- hexagonal FeCo5 in P-62m, Pd at the Co position (next to 10 Co and 2 Fe), substitution level 1/30: DFT-PBEsol lattice parameter along the a axis 4.284 Å, unit-cell parameter c 4.020 Å, ⟨d⟩ from the doped site to its 12 NNs 2.515 Å, atomic volume change ΔΩ/Ω0 1.388 %
- trigonal Ca3Pd9B2Sn in P-3m1, Na at the Ca position (12-fold site), substitution level 1/6: DFT-PBEsol ΔE_sub 1.81 eV
- monoclinic ordered MgGa1.5Al0.5O4 in C2/m, neutral Li interstitial, 28-atom simulation cell, with respect to the elemental phases: MACE-MPA-0+D3(BJ) (machine-learned potential) ΔEf 0.85 eV
- hexagonal BaRh2Sn(10-10) slab in P6_3/mmc, 3.9 Å slab: r2SCAN+SOC work function φ 2.72 eV
- orthorhombic Ta5NbMo6(001) slab in Immm, 6.8 Å slab: DFT-r2SCAN work function φ 4.73 eV
- trigonal Y3AgIn5 in P31m, neutral In-on-Y antisite defect, 27-atom simulation cell, with respect to the elemental phases: DFT-HSE06 (remark: doubtful: it includes the strain energy of another functional's geometry) ΔEf 2.14 eV
- Hf2Zr3Sb3 in P63/mcm, Ta substituting for Hf, 1 in 8: DFT-r2SCAN density of states within about 0.4 eV of the Fermi energy 0.778 states/eV per atom
- monoclinic VMoCu10 in C2/m: optPBE-vdW (remark: doubtful: it includes the strain energy of another functional's geometry) enthalpy of mixing ΔH_mix from the Cmmm end members VCu5 and MoCu5 9.201 meV/atom
- cubic Sr3GeO5 in P-43m, neutral Ge vacancy, calculated in a cell of 36 atoms: Hartree-Fock net spin magnetisation per cell 4 Bohr magnetons, maximum atom-resolved spin moment 0.927 Bohr magnetons
- tetragonal Ta2WC3(001) slab in I4/mmm, 19.8 Å slab: HSE03 (remark: doubtful) work function φ 3.89 eV
- tetragonal Cs2SrMgBi2 in P-4m2: DFT-HSE06 calculated max. energy gap near EF 1.060 eV, calculated energy of the lowest unoccupied state relative to the highest occupied state 1.060 eV
- trigonal HfP2O6F2 in P-3m1, two-dimensional crystal, 3L: HSE06+D3 valence band maximum below the vacuum level 9.23 eV
- CdGeTeO6 in P312: HISS calculated smallest valence-to-conduction band gap at the same k-point 5.338 eV, hole conductivity effective mass (directional harmonic mean) 1.023 m₀
- tetragonal Fe4Rh5Zn(110) slab in P4/mmm, 6.3 Å slab: DFT-HSE06 work function φ 4.55 eV
- cubic LaYAgZn in F-43m, Ni at the Ag position, substitution level 1/8: BEEF-vdW (remark: doubtful: it includes the strain energy of another functional's geometry) ΔE_sub -0.14 eV
- trigonal Na2ZrF6 in P-31m, neutral Ar interstitial, calculated in a cell of 27 atoms: DD-r2SCANH calculated max. energy gap near EF 12.74 eV, calculated energy of the lowest unoccupied state relative to the highest occupied state 12.74 eV
- monoclinic WSTe in Pm: optB88-vdW mean atomic volume 22.7 A^3/atom
- orthorhombic ZrV2WC2 in Pmma: DFT-PBEsol density of states within about 0.4 eV of the Fermi energy 0.513 states/eV per atom
- monoclinic Cd2HgTe3 in Cc, Al at the Hg position, substitution level 1/6: rev-vdW-DF2 (remark: doubtful: it includes the strain energy of another functional's geometry) ΔE_sub -0.36 eV
- rhombohedral SnGe12Si in R3m, neutral Ge vacancy (site 7 of 12), 42-atom simulation cell, with respect to the elemental phases: DFT-PBEsol (remark: doubtful: it relaxed to a cell whose proportions differ from the given one's by over 8%) ΔEf 2.29 eV
- D024 TiPt3: DFT (LDA) density of states within about 0.4 eV of the Fermi energy 0.572 states/eV per atom
- orthorhombic Ca2Pt2Cd(010) slab in Immm, 11.6 Å slab: DFT-PBEsol density of states within about 0.2 eV of the Fermi energy 0.371 states/eV per atom
- rhombohedral NiGeO3 in R-3: DFT-PBEsol formation enthalpy -1.29 eV atom⁻¹
- V2OF4 in P-1, neutral O interstitial, 28-atom cell: DFT-PBEsol (remark: doubtful: it relaxed to a cell whose proportions differ from the given one's by over 8%) net spin magnetisation per cell 14 Bohr magnetons, maximum atom-resolved spin moment 1.529 Bohr magnetons